We ran transition-state theory on optB88-vdW//r2SCAN+rVV10 on the reaction O-H* + Ru(EtCp)2 → O-Ru(EtCp)* + EtCpH (Ru(EtCp)2 = bis(ethylcyclopentadienyl)ruthenium) at a full inhibitor layer of bis(dimethylamino)dimethylsilane (bound by SiMe2(NMe2)2 + H* → SiC4H12N* + C2H7N; 2.1 per nm²), less one molecule per cell, on amorphous SiO2 with 4.1 OH per nm² (1.45 nm² cell, gas at 10 Pa) (remark: not checked against measurements; one patch of a glass that a learned potential made; the reference layer relaxed to a lower form; the slab has a lower form; with estimated vibrations) and found that its Arrhenius activation energy of the reaction from the adsorbed state at 250 °C is 2.10 eV, its log10 of the rate constant from the adsorbed state in s⁻¹ at 250 °C is -9.2, its log10 of the reverse rate constant in s⁻¹ at 250 °C is 6.8, its Ea for desorption of the gaseous product (Arrhenius, 250 °C) is 1.52 eV, its log10 of the first-order rate constant for desorption of the gaseous product in s⁻¹ at 250 °C is 3.1 and its log10 of the reactive uptake coefficient at 250 °C is -19.7. We ran transition-state theory on ωB97M-V//r2SCAN+rVV10 on the reaction N-H* + MoO2Cl2 → N-MoO2Cl* + HCl at a full inhibitor layer of methanesulfonic acid (bound by MeSO3H + NH2* → CH3SO3* + NH3; 3.4 per nm²), less one molecule per cell, on amorphous Si3N4 with 4.3 NH2 and 4.3 NH per nm² (1.16 nm² cell, gas at 10 Pa) (remark: not checked against measurements; its edge-sharing tetrahedra may be unusually reactive; one patch of a glass that a learned potential made; the slab has a lower form; with estimated vibrations) and found that its Arrhenius activation energy of the reaction from the adsorbed state at 400 °C is 1.73 eV, its log10 of the rate constant from the adsorbed state in s⁻¹ at 400 °C is 0.3, its log10 of the reverse rate constant in s⁻¹ at 400 °C is 6.4 and its log10 of the reactive uptake coefficient at 400 °C is -9.9.